DFT results

Task: estimate the HSE result for a scandium-for-hafnium substitution adjacent to a nitrogen-for-oxygen substitution in HfO<sub>4</sub>Zr (Pc) (polar orthorhombic phase, Hf and Zr in alternate (001) planes, charge +1, spin 1/2, on the O site with 2 Hf and 1 Zr at a mean 2.11 Å, about C1 symmetry, nucleus: Zr with 6 O at 2.04 to 2.24 Å and 1 N at 2.21 Å, 2.21 Å from the atom with the most spin) (remark: the isotropic part is numerically unsure by about 3 MHz; the isotropic part lacks core polarization).
Answer: ⁹¹Zr principal hyperfine coupling constant of smallest magnitude 7.67 MHz, intermediate-magnitude principal value of the ⁹¹Zr hyperfine tensor 8.00 MHz and ⁹¹Zr hyperfine interaction tensor eigenvalue of greatest magnitude 8.35 MHz